## M-yttrium tantalate (C2/c, no. 15), potassium substitutional on yttrium, 1 in every 8 substituted
r2SCAN meta-GGA results
total magnetic moment per cell: 2 μ_B
highest spin moment of any atom: 0.589 μ_B